First-principles data

Nb12SnSb3 (Pmmm, #47)
functional: r2SCAN
absorption of a small sphere in water (400 to 700 nm): 10 μm²/μm³
absorption of a small sphere in water (700 to 1350 nm): 3.7 μm²/μm³

Pt4Zn4Ga3 (Immm)
functional: r2SCAN
resistivity times mean free path along worst axis: 13.2 ×10⁻¹⁶ Ω m²